crystal & symmetry & system & method & result \\
\hline
Ag6BiO8(CO3) & Imm2 & neutral O vacancy, O-rich & r²SCAN+rVV10 & defect formation energy 0.37 eV \\
Cu2WTe2Se2 & Fmm2, No. 42 & - & HSE06 & calculated bandgap energy 1.26 eV \\